- BaIrNiZn (space group R3m): MACE-MPA-0 (machine-learned potential) elastic constant C44 8.13 GPa, Poisson's ratio (Hill average) 0.352
- CaPd₂GaGe (space group P4/nmm): DFT-PBEsol lowest optical phonon at the zone centre (negative if imaginary) 55.98 cm⁻¹